First-principles data

SnPdSe2 [R-3m, #166] | DFT-PBEsol | softest optical mode frequency at q = 0 (negative if unstable): 89.27 cm⁻¹ | phonon contribution to the basal-plane electrical resistivity at 300 K: 25.61 micro-ohm cm | ρc (phonon-limited, 300 K): 24.44 micro-ohm cm | electron-phonon coupling constant λ: 0.892 | mean free path of electrons at 300 K: 4.030 nm
CoPd5 [Cmmm] | DFT-r2SCAN | softest optical mode frequency at q = 0 (negative if unstable): 116.3 cm⁻¹
CuLaSi [P63/mmc, #194] | PET-OMat-S (machine-learned potential) | softest optical mode frequency at q = 0 (negative if unstable): 80.89 cm⁻¹
Zn5Se2Te3 [I-4m2, #119] | DFT-r2SCAN | softest optical mode frequency at q = 0 (negative if unstable): 45.38 cm⁻¹ | mean phonon thermal conductivity κph at a temperature of 300 K: 10.54 W/mK | lattice thermal conductivity perpendicular to the c axis at 300 K: 11.66 W/mK | direction-averaged lattice contribution to the thermal conductivity at 300 K with every element isotopically pure: 10.93 W/mK
CeNI [P4/nmm, #129] | rVV10 | softest optical mode frequency at q = 0 (negative if unstable): 58.06 cm⁻¹
CuBa4 [Pm-3m, #221], on the lattice of Ba4Pt | SevenNet-0 (machine-learned potential) | softest optical mode frequency at q = 0 (negative if unstable): 38.99 cm⁻¹
Co2C [Pnnm, #58], -2.25% biaxial strain in the (001) plane, other dimensions held | DFT-r2SCAN | softest optical mode frequency at q = 0 (negative if unstable): 165.4 cm⁻¹
Al4InP5 [I-4, #82] | DFT-r2SCAN | softest optical mode frequency at q = 0 (negative if unstable): 115.3 cm⁻¹